- PbGeSe<sub>2</sub> (R3m): r2SCAN+rVV10 (remark: without LO-TO splitting) top zone-centre optical mode 169 cm⁻¹
- Ba<sub>2</sub>ReO<sub>5</sub>(CN) (Pm): r2SCAN+rVV10 (remark: without LO-TO splitting) top zone-centre optical mode 2129 cm⁻¹
- SnOsS (Pmn2<sub>1</sub>): PBEsol (remark: without LO-TO splitting) top zone-centre optical mode 430 cm⁻¹
- Ta<sub>2</sub>H<sub>7</sub>SiAs<sub>3</sub>O<sub>18</sub> (P1): r2SCAN (remark: without LO-TO splitting) top zone-centre optical mode 3713 cm⁻¹
- α-NaFeO2-type SrHfN<sub>2</sub> (R-3m): r2SCAN+rVV10 (remark: without LO-TO splitting) top zone-centre optical mode 620 cm⁻¹
- Lu<sub>3</sub>In<sub>3</sub>SiF<sub>22</sub> (R-3): r2SCAN (remark: without LO-TO splitting) top zone-centre optical mode 733 cm⁻¹
- KCuTe<sub>2</sub> (P4/mbm): r2SCAN+rVV10 (remark: without LO-TO splitting) top zone-centre optical mode 248 cm⁻¹
- SrZn<sub>2</sub>N<sub>2</sub> (P-3m1): r2SCAN (remark: without LO-TO splitting) top zone-centre optical mode 472 cm⁻¹